Simulation summary

Crystal; Symmetry; Case; lab value; Theory; Remark; Calculated energy gap [eV]
In3AsSb2; P-3m1, trigonal; -1.6% strain applied along the [0001] axis; -; hybrid DFT (HSE06); -; 0.00
SrYMg4Pt2; Amm2; -1% uniaxial strain along [100]; -; BEEF-vdW; -; 0.00
BeCu2GeS4; Fmm2, orthorhombic; -; -; hybrid DFT (HSE06); -; 1.73
TlSe-type In0.5Ga0.5Se; I4/mcm, tetragonal; (001)-plane biaxial strain: +2.4%; -; HSEsol+SOC; doubtful: the gap is so narrow that the bands may be crossed or inverted; 0.09
C18H12Br4; P-1, triclinic; -; -; BEEF-vdW; -; 1.57
Rb2Al2PbSn; P4mm, tetragonal; -; -; hybrid DFT (HSE06); -; 0.00
RuBi4I2; I4/m, tetragonal; -; -; HSE06+D3; -; 1.05
Hf2CrMn; Fm-3m, cubic; -3% strain applied along the [111] axis; -; DFT-LDA; -; 0.00
In2HfBr2I4; C2/m, monoclinic; (100)-plane biaxial strain: +1.5%; -; hybrid DFT (HSE06); -; 2.86
Hf3NiO; Cmcm, orthorhombic; at the lattice parameters of Hf3NiN; -; DFT (r2SCAN); -; 0.00
La3Pd2; I4/mmm, tetragonal; at the lattice parameters of La3Cu2; -; hybrid DFT (HSE06); -; 0.00
ordered W0.5Mo0.5S0.25Se1.75; P3m1, trigonal; (0001) biaxial strain, ε∥ = +1.5%, ε⊥ = 0; -; HSE06@PBE; -; 0.78
As; Pm-3m, cubic; -; As (amorphous): band gap = 1.18 eV (300 K); HSEsol; -; 0.00
ordered In0.6Al0.4Sb0.8As0.2; Imm2, orthorhombic; -; -; mBEEF; -; 0.47
ordered In0.8Al0.2P0.6Sb0.4; Imm2, orthorhombic; -; -; hybrid DFT (HSE06); -; 0.70
Ba2HfBiO6; P-1, triclinic; (010) biaxial strain, ε∥ = -2.4%, ε⊥ = 0; -; DFT (r2SCAN); -; 0.00
PtS2; R-3m, rhombohedral; P = 8 GPa; PtS2 (P-3m1) at ambient pressure: band gap = 0.95 eV (layer-type structure); vdW-DF2; -; 0.53
Pd6AgAl2; Fmmm, orthorhombic; -; -; HSE12; -; 0.00
Tl2SnSeTe; P21/m, monoclinic; -; -; hybrid DFT (HSE06); -; 0.87
In2AlPAs2; P3m1, trigonal; P = 6 GPa; -; hybrid DFT (HSE06); -; 1.64
NaSrLaBr6; P3, trigonal; -; -; hybrid DFT (HSE06); -; 5.21
Hf2TlC; P63/mmc; +1.5% uniaxial strain along [0001]; -; hybrid DFT (HSE06); -; 0.00
Ag2PbSiO4; I-4, tetragonal; P = 4 GPa; -; GW (G0W0 from PBEsol); -; 2.10
YAuSnS3; Cmcm, orthorhombic; (001)-plane biaxial strain: -0.75%; -; hybrid DFT (HSE06); -; 1.29
LaAlSiO5; C2/c, monoclinic; -; -; hybrid DFT (HSE06); -; 6.72
K3Ag2AuAs2; C2/m, monoclinic; -; -; PBEsol+D3(BJ); -; 0.88
Hf5RhNi4; P4/mmm, tetragonal; -; -; DFT (PBEsol); -; 0.00
MnSnSb2O8; Cmmm, orthorhombic; -; -; r²SCAN+rVV10; not the ground state; 0.00
V5CuC2; Immm, orthorhombic; at the lattice parameters of V5AuC2; -; DFT (r2SCAN); -; 0.00
CaRh3Ge2; P6/mmm, hexagonal; -3% strain applied along the [0001] axis; -; HISS; -; 0.00
YbAu2; Fd-3m; -; -; hybrid DFT (HSE06); 4f levels left out; 0.00
ordered LaTa0.5Nb0.5O4; C2, monoclinic; (100)-plane biaxial strain: +0.8%; -; DFT (PBEsol); -; 3.68